Simulation summary

Task: estimate the HSE06 hybrid DFT result for B on Ga's site next to B on Ga's site in wurtzite GaN (P63mc) (charge +1, spin 1/2, about C1 symmetry, nucleus: Ga with 4 N at 1.93 to 1.99 Å, 4.36 Å from the atom with the most spin) (remark: the isotropic part lacks core polarization).
Answer: A_iso(⁶⁹Ga) 37.5 MHz and dipolar hyperfine coupling T(⁶⁹Ga) (A∥ = A_iso + 2T) 7.30 MHz